Simulation summary

r2SCAN predicts that Pd4Sn4Y3 (Immm, #71) has an unscreened Drude plasma energy of 3.66 eV, a minimum Drude plasma frequency over polarization directions of 1.99 eV, a lowest plasmon frequency of 12.58 eV, a −Re(ε)/Im(ε) at a wavelength of 633 nm of 0.10, a solar-weighted absorptance of an optically thick sample of 45 % and a luminous transmittance of a 10 nm thick film of 33 %. r2SCAN predicts that AgNiSe2 (P6_3/mmc, #194) has a plasma frequency of 2.52 eV, a root-mean-square Fermi velocity of 3.26 ×10⁵ m/s, a figure of merit ρ_0λ of 32.6 ×10⁻¹⁶ Ω m², a lowest Drude plasma frequency of 0.43 eV, a largest principal plasma frequency of 3.07 eV and an electrical resistivity times electron mean free path (ρ·λ) for transport along the best axis of 22.1 ×10⁻¹⁶ Ω m².